{"compound": "AuAl2", "space_group": "Fm-3m", "system": "W migration by the vacancy mechanism, on Al's site, paired with a vacancy of Al", "method": "optB86b-vdW on r²SCAN geometries", "W magnetic moment at the saddle point [μB]": 0}